With SCAN, we obtain for Sn2Si8GeC in Cm (remark: doubtful: it includes the strain energy of another functional's geometry) a mixing enthalpy with respect to P3m1 SnSi₄C and P3m1 SnSi₄Ge of 17.04 meV per atom.